Computed values

Compound	Case	Functional	Remark	SD over atoms of the In 1s chemical shift (initial state) [eV]	Lowest In 1s binding energy relative to the mean over In atoms (initial state) [eV]	Initial-state E$_B$,max − ⟨E$_B$⟩ for the In 1s level of these atoms [eV]
amorphous mixed oxide of indium, gallium and zinc in the atomic proportions 5:1:3	40 In atoms, melt-quench model no. 2, without defects	r2SCAN	not checked against measurements; a learned potential made the glass	0.24	-0.42	0.54
amorphous mixed oxide of indium, gallium and zinc in the atomic proportions 3:1:2	36 In atoms, melt-quench model no. 7, without defects	r2SCAN	not checked against measurements; a learned potential made the glass	0.25	-0.58	0.66